Simulation summary

Mo2ZrSiC4 [P3m1, No. 156], +0.5% isotropic strain within the (10-10) plane
functional: PET-OMat-S (machine-learned potential)
strain energy: 0.500 meV atom⁻¹
mean in-plane stress (negative in compression): 1.272 GPa